Simulation summary

Within transition-state theory on r2SCAN+rVV10, MoOCl4 adsorbed on α-cristobalite SiO2(101) with 4.9 Cl per nm² (1.63 nm² cell) (remark: not checked against measurements) is found to have a log10 of the rate constant of molecular desorption in s⁻¹ (150 °C) of 12.3. Mo(CO)6 adsorbed on a full inhibitor layer of benzotriazole (bound by benzotriazole → C6H4N3* + ½ H2; 5.0 per nm²) on bare TiN(100) (1.78 nm² cell) was studied in transition-state theory on optB88-vdW//r2SCAN+rVV10 (remark: not checked against measurements; with estimated vibrations), where its log10 of the rate constant of molecular desorption in s⁻¹ (150 °C) equals 11.7 and its log10 of the rate constant of molecular desorption in s⁻¹ (250 °C) equals 12.7.